Computed values

crystal & space group & functional & calculated direct gap E$_g$^dir [eV] \\
\hline
Co4B6O13 & I-43m & r²SCAN+U & 3.72 \\
BeHPO4·H2O & P1 & HSE06 & 7.82 \\